bare Cu(111), C atom (bonded to 2 H and 2 C; one of 2 alike) of intact adsorbed 3-hexyne, coverage 0.67 per nm²
functional: r2SCAN+rVV10
distance from C to its nearest bonded H neighbour: 1.09 Å
maximum C–H bond length: 1.10 Å
d_min(C–C): 1.52 Å
upper end of the C–C bond-length range: 1.53 Å
z coordinate relative to the highest non-hydrogen atom of the slab without adsorbate: 2.8 Å

bare cubic TaN(100), distorted, C atom (bonded to 3 H and N; one of 6 alike) of intact adsorbed ZrCp(NMe2)3, coverage 0.65 per nm²
functional: r2SCAN+rVV10
remark: the thin slab distorts; the surface is metastable, as it has a lower form
distance from C to its nearest bonded H neighbour: 1.09 Å
maximum C–H bond length: 1.10 Å
bond length d(C-N): 1.47 Å
z coordinate relative to the highest non-hydrogen atom of the slab without adsorbate: 2.2 Å

bare (0001)-oriented cobalt surface, C atom (bonded to 2 H and 2 C) of intact adsorbed EtCOOH, coverage 1.19 per nm²
functional: r2SCAN+rVV10
distance from C to its nearest bonded H neighbour: 1.09 Å
maximum C–H bond length: 1.10 Å
d_min(C–C): 1.49 Å
upper end of the C–C bond-length range: 1.52 Å
z coordinate relative to the highest non-hydrogen atom of the slab without adsorbate: 4.0 Å

clean m-ZrO2(-111), C atom (in C4H9S; bonded to 2 H and 2 C; 2.7 Å above the adsorbate-free surface's top heavy atom) of reacted BuSH (split into C4H9S (on Zr) and H (on O)), coverage 0.75 per nm²
functional: r2SCAN+rVV10
remark: other products may be lower
distance from C to its nearest bonded H neighbour: 1.09 Å
maximum C–H bond length: 1.10 Å
carbon–carbon bond length: 1.52 Å

bare (111)-oriented palladium surface, C atom (bonded to 3 H and C) of intact adsorbed EtOH, coverage 0.95 per nm²
functional: r2SCAN+rVV10
distance from C to its nearest bonded H neighbour: 1.09 Å
maximum C–H bond length: 1.10 Å
carbon–carbon bond length: 1.50 Å
z coordinate relative to the highest non-hydrogen atom of the slab without adsorbate: 3.2 Å

pristine (001) facet of C54-type TiSi2, C atom (bonded to 2 H and O, and to Si of the surface) of intact adsorbed HCHO, coverage 0.64 per nm²
functional: r2SCAN+rVV10
remark: the thin slab distorts; the surface is metastable, as it has a lower form
distance from C to its nearest bonded H neighbour: 1.09 Å
maximum C–H bond length: 1.12 Å
bond length d(C-O): 1.44 Å
r(C_ads–Si_surf): 1.96 Å
z coordinate relative to the highest non-hydrogen atom of the slab without adsorbate: 1.7 Å

β-Si3N4(0001) (6.0 NH2/nm², 6.0 NH/nm²), C atom (in a molecule with no bond to the surface; bonded to 3 H and N; one of 8 alike) of intact adsorbed Hf(NMe2)4, coverage 0.67 per nm²
functional: r2SCAN+rVV10
distance from C to its nearest bonded H neighbour: 1.09 Å
maximum C–H bond length: 1.10 Å
bond length d(C-N): 1.45 Å
z coordinate relative to the highest non-hydrogen atom of the slab without adsorbate: 6.6 Å

bare Si0.5Ge0.5(100), with buckled dimers (p(2×2)), C atom (in C4H10AlO; bonded to 3 H and Al) of reacted AlMe2(OiPr) (split into C4H10AlO (on Ge and Si) and CH3 (on Si)), coverage 0.82 per nm²
functional: r2SCAN+rVV10
remark: one random arrangement of the alloy; other products may be lower
distance from C to its nearest bonded H neighbour: 1.09 Å
maximum C–H bond length: 1.10 Å
bond length d(C-Al): 1.94 Å
z coordinate relative to the highest non-hydrogen atom of the slab without adsorbate: 1.7 Å

bare (111)-oriented iridium surface, C atom (bonded to 3 H and N; C-N 1.44 Å) of intact adsorbed Al(NMe2)3, coverage 0.98 per nm²
functional: r2SCAN+rVV10
distance from C to its nearest bonded H neighbour: 1.09 Å
maximum C–H bond length: 1.10 Å
z coordinate relative to the highest non-hydrogen atom of the slab without adsorbate: 3.7 Å

bare rutile TiO2(110), C atom (in C2H5Zn; bonded to 3 H and C) of the adsorbed product of the step ZnEt2 → ZnEt* + Et*, coverage 0.87 per nm²
functional: r2SCAN+rVV10
remark: the product may have lower forms
distance from C to its nearest bonded H neighbour: 1.09 Å
maximum C–H bond length: 1.10 Å
carbon–carbon bond length: 1.53 Å
z coordinate relative to the highest non-hydrogen atom of the slab without adsorbate: 1.9 Å

bare (0001)-oriented ruthenium surface, C atom (in C14H18Ru; bonded to 2 H and 2 C; one of 2 alike) of reacted Ru(EtCp)2 (rearranged), coverage 0.99 per nm²
functional: r2SCAN+rVV10
remark: other products may be lower
distance from C to its nearest bonded H neighbour: 1.09 Å
maximum C–H bond length: 1.10 Å
d_min(C–C): 1.50 Å
upper end of the C–C bond-length range: 1.52 Å
z coordinate relative to the highest non-hydrogen atom of the slab without adsorbate: 5.2 Å

α-cristobalite SiO2(101) surface with 4.9 single silanol groups per nm², C atom (in C5H15N2O3Sn; bonded to 3 H and N; one of 4 alike) of the adsorbed product of the step O-SnMe(NMe2)2* + O3 → O-Sn(NMe2)2(OOOMe)* (earlier: SnMe(NMe2)3 binds at O-H and loses NMe2 as HNMe2), coverage 0.61 per nm²
functional: r2SCAN+rVV10
remark: the product may have lower forms
distance from C to its nearest bonded H neighbour: 1.09 Å
maximum C–H bond length: 1.10 Å
bond length d(C-N): 1.47 Å
z coordinate relative to the highest non-hydrogen atom of the slab without adsorbate: 1.9 Å

bare (111)-oriented aluminum surface, C atom (bonded to 3 H and N; one of 4 alike) of intact adsorbed Hf(NEtMe)4, coverage 0.69 per nm²
functional: r2SCAN+rVV10
distance from C to its nearest bonded H neighbour: 1.09 Å
maximum C–H bond length: 1.10 Å
bond length d(C-N): 1.48 Å
z coordinate relative to the highest non-hydrogen atom of the slab without adsorbate: 3.2 Å

clean GaN(10-10) slab, C atom (bonded to 3 H and Pt; C-Pt 2.07 Å) of intact adsorbed Pt(MeCp)Me3, coverage 1.01 per nm²
functional: r2SCAN+rVV10
remark: partly dissociated, with a bond stretched by over 18%; at best metastable, as a reacted form is lower
distance from C to its nearest bonded H neighbour: 1.09 Å
maximum C–H bond length: 1.10 Å
z coordinate relative to the highest non-hydrogen atom of the slab without adsorbate: 2.2 Å

bare (110)-oriented molybdenum surface, C atom (bonded to 3 H and C; C-C 1.52 Å) of intact adsorbed Ru(EtCp)2, coverage 0.89 per nm²
functional: r2SCAN+rVV10
remark: partly dissociated, with a bond stretched by over 18%
distance from C to its nearest bonded H neighbour: 1.09 Å
maximum C–H bond length: 1.10 Å
z coordinate relative to the highest non-hydrogen atom of the slab without adsorbate: 3.7 Å

hydroxyl-terminated monoclinic HfO2 (-111) (terminal OH: 2.3 nm⁻², bridging OH: 2.3 nm⁻², H2O: 2.3 nm⁻²), C atom (in C6H19HfN3; bonded to 3 H and N; C-N 1.46 Å; one of 4 alike) of reacted Hf(NMe2)4 (split into C6H19HfN3 (with H from the slab, on Hf and O) and C2H7N (with H from the slab, with no bond to the surface)), coverage 0.76 per nm²
functional: r2SCAN+rVV10
remark: other products may be lower
distance from C to its nearest bonded H neighbour: 1.09 Å
maximum C–H bond length: 1.10 Å
z coordinate relative to the highest non-hydrogen atom of the slab without adsorbate: 0.8 Å

hydroxyl-terminated α-Al2O3(0001) at a bridging OH coverage of 15.3 nm⁻², C atom (in a molecule with no bond to the surface; bonded to 3 H and C; one of 6 alike) of intact adsorbed Mo(NtBu)2(NMe2)2, coverage 0.73 per nm²
functional: r2SCAN+rVV10
distance from C to its nearest bonded H neighbour: 1.09 Å
maximum C–H bond length: 1.10 Å
carbon–carbon bond length: 1.54 Å
z coordinate relative to the highest non-hydrogen atom of the slab without adsorbate: 3.2 Å

bare (110)-oriented tungsten surface, C atom (bonded to 2 H and C, and to 2 W of the surface) of intact adsorbed C2H4, coverage 0.88 per nm²
functional: r2SCAN+rVV10
distance from C to its nearest bonded H neighbour: 1.09 Å
maximum C–H bond length: 1.13 Å
carbon–carbon bond length: 1.51 Å
d_min(C_ads–W_surf): 2.17 Å
longest C–W(surf) bond length: 2.47 Å
z coordinate relative to the highest non-hydrogen atom of the slab without adsorbate: 1.9 Å

clean GaAs(110) slab, C atom (in C4H10Ga; bonded to 3 H and C; one of 2 alike) of reacted GaEt3 (split into C4H10Ga (on As) and C2H5 (on Ga)), coverage 0.74 per nm²
functional: r2SCAN+rVV10
remark: other products may be lower
distance from C to its nearest bonded H neighbour: 1.09 Å
maximum C–H bond length: 1.10 Å
carbon–carbon bond length: 1.52 Å
z coordinate relative to the highest non-hydrogen atom of the slab without adsorbate: 2.4 Å